Simulation summary

Q: What does ωB97M-V without VV10//ωB97X-D3(BJ) give for gaseous MgCp2 (name: bis(cyclopentadienyl)magnesium)?
A: The dipole moment is 0.00 D.